Formula	Symmetry	Case	experiment	Functional	Result
rhombohedral Cl6NiSn	R-3	-	-	PBEsol	V/N 21.7 Å³/atom
PtCu3	Pmm2	-3% uniaxial strain along [010]	unstrained PtCu3 (disordered fcc (A1), Fm-3m): band gap 0 eV (metallic, no gap)	r²SCAN	calculated Eg 0.00 eV
V3Ni	Pm-3n	-3% uniaxial strain along [111]	-	SG4	V/N 12.2 Å³/atom
chalcopyrite AlLiTe2	-	-	-	PBEsol	V/N 29.5 Å³/atom